Computed values

HSE06 predicts that the amorphous Al2O3/bixbyite In2O3(001) interface with one nearby In atom replaced by Al (at a depth of 6.6 Å from interface 1 in bixbyite In2O3) (remark: one site in one model; a metastable level; this method missed its lab check) has a (+2/+1) charge-transition level measured from the valence-band top of bixbyite In2O3 of 1.40 eV and a (+1/0) charge-transition level measured from the valence-band top of bixbyite In2O3 of 0.63 eV.